Task: estimate the HSEsol result for the (111) facet of niobium (Fd-3m, cubic) (thickness t = 6.6 Å) (remark: doubtful: it includes the strain energy of another functional's geometry).
Answer: surface energy γ 2.78 J/m2
In experiments on Nb (Im-3m), the mean surface energy is 2.1 J/m² (high temperature, printed temperature unit doubtful).

Task: estimate the hybrid DFT (HSE06) result for MgCd4S3Te2 (Cm, monoclinic).
Answer: unit-cell parameter a 7.498 Å, unit-cell parameter b 4.329 Å, c 17.95 Å, D_calc 4.750 g/cm3, mean nearest-neighbour distance 2.612 Å and Te–neighbour distance averaged over the 4 closest atoms 2.762 Å

Task: estimate the HSEsol result for the point defect Ca_Mg (4-fold site) in magnesium silicide (Mg9Si5) (P63/m, hexagonal) (sublattice concentration 1/18).
Answer: density of states N(E) averaged over approximately EF ± 0.4 eV 0.045 states/eV per atom

Task: estimate the optB88-vdW result for Cd3S2O (Cc, monoclinic) (remark: doubtful: it includes the strain energy of another functional's geometry).
Answer: formation energy from the elements -0.99 eV atom⁻¹

Q: What does vdW-DF3-opt1 give for the (100) surface of Cu8Ge (I4/mmm) (11.4 Å film) (remark: doubtful)?
A: The density of states N(E) averaged over approximately EF ± 0.2 eV is 0.295 states/eV per atom.

Q: What does GW (G0W0@PBEsol) give for the (010) facet of Ga3Al3Sb2PAs3 (Cm, monoclinic) (thickness t = 6.1 Å)?
A: The computed E_gap is 1.25 eV.

Task: estimate the DFT (PBEsol) result for the point defect V_O⁰ (site 2 of 2) in zirconium oxide (Zr4O) (R-3, rhombohedral) (Zr-rich case, periodic cell with 30 atoms).
Answer: defect formation enthalpy ΔHf 0.05 eV

Task: estimate the PET-MAD-S 1.6 (machine-learned potential) result for a neutral Pd vacancy (site 1 of 6) in Pd15AuSn4 (P4/mmm) (40-atom cell, from the pure elements).
Answer: defect formation enthalpy ΔHf 1.33 eV